First-principles data

| crystal | case | method | remark | result |
|---|---|---|---|---|
| gaseous BCl(NMe3) | name: chloro(trimethylamine)boron | G0W0@ωB97X-D3(BJ)//ωB97X-D3(BJ) | - | binding energy of occupied level 7 counted down from the HOMO, degenerate levels counted once 14.8 eV; binding energy of occupied level 8 counted down from the HOMO, degenerate levels counted once 15.3 eV; binding energy of occupied level 9 counted down from the HOMO, degenerate levels counted once 17.2 eV; binding energy of occupied level 10 counted down from the HOMO, degenerate levels counted once 18.2 eV |
| gaseous MoO2Cl(NMe2) | name: chloro(dimethylamido)dioxomolybdenum | G0W0@ωB97X-D3(BJ)//ωB97X-D3(BJ) | not checked against measurements | binding energy of occupied level 7 counted down from the HOMO, degenerate levels counted once 13.7 eV; binding energy of occupied level 8 counted down from the HOMO, degenerate levels counted once 14.0 eV; binding energy of occupied level 9 counted down from the HOMO, degenerate levels counted once 14.2 eV; binding energy of occupied level 10 counted down from the HOMO, degenerate levels counted once 14.5 eV; binding energy of occupied level 11 counted down from the HOMO, degenerate levels counted once 14.7 eV; binding energy of occupied level 12 counted down from the HOMO, degenerate levels counted once 16.5 eV |
| gaseous Co(PF3)3 | name: tris(trifluorophosphine)cobalt | G0W0@ωB97X-D3(BJ)//ωB97X-D3(BJ) | not checked against measurements | binding energy of occupied level 7 counted down from the HOMO, degenerate levels counted once 10.2 eV; binding energy of occupied level 8 counted down from the HOMO, degenerate levels counted once 12.8 eV; binding energy of occupied level 9 counted down from the HOMO, degenerate levels counted once 12.8 eV; binding energy of occupied level 10 counted down from the HOMO, degenerate levels counted once 12.9 eV; binding energy of occupied level 11 counted down from the HOMO, degenerate levels counted once 14.4 eV; binding energy of occupied level 12 counted down from the HOMO, degenerate levels counted once 14.4 eV |
| gaseous GeMe3(SMe) | name: (methanethiolato)trimethylgermane | G0W0@ωB97X-D3(BJ)//ωB97X-D3(BJ) | - | binding energy of occupied level 7 counted down from the HOMO, degenerate levels counted once 14.9 eV; binding energy of occupied level 8 counted down from the HOMO, degenerate levels counted once 16.1 eV; binding energy of occupied level 9 counted down from the HOMO, degenerate levels counted once 20.0 eV |